Simulation summary

InGaZnO4 (IGZO) (R3m, #160) (+1.5% isotropic strain within the (10-10) plane) was studied in DFT-r2SCAN, where its strain energy equals 3.882 meV/atom and its average in-plane stress (tensile positive) equals 3.652 GPa.

Within DFT-PBEsol, MgPb3Sn2S6 (P3m1, #156) (-1.5% biaxial strain parallel to (0001), zero out-of-plane strain) is found to have a strain energy of 4.801 meV/atom and an average in-plane stress (tensile positive) of -2.071 GPa.

GaSb (gallium antimonide) (-0.8% isotropic strain within the (001) plane) was studied in DFT-PBEsol, where its strain energy equals 1.097 meV/atom and its average in-plane stress (tensile positive) equals -0.687 GPa.

La3Pd4Ag4 (Immm, #71) was studied in DFT-r2SCAN, where its mean atomic volume equals 22.0 Å^3/atom.